Computed values

1. SiH3N(CH3)2 adsorbed on Si-terminated TaSi2(10-12) precovered with 7.9 Cl per nm², 1.53 nm² cell: rev-vdW-DF2 (remark: the surface itself rearranges; the layer rearranges into a higher form than its reference, and a lower one may exist; an adsorbed state may be short-lived; it may split as it lands; the layer has a lower arrangement that the search missed; may include a further rebuilding of the surface) minimum adsorbate–surface N–Si distance 1.97 Å, shortest bond from adsorbate Si to surface Si 2.49 Å, minimum adsorbate–surface Si–Ta distance 2.53 Å, minimum adsorbate–surface H–Ta distance 1.82 Å, intra-adsorbate C–N bond length 1.49 Å, intra-adsorbate N–Si bond length 1.89 Å
2. SiI2OCH(CH2N(CH3)2)(CH3) on Ni/Si-terminated NiSi (010) in the b < a < c axis setting: rev-vdW-DF2 (remark: the surface itself rearranges) minimum adsorbate–surface N–Si distance 2.11 Å, shortest bond from adsorbate Si to surface Si 2.33 Å, minimum adsorbate–surface I–Ni distance 2.83 Å, longest C–C bond in the adsorbed species 1.53 Å, d_max(C-N) within the adsorbate 1.51 Å, intra-adsorbate C–O bond length 1.44 Å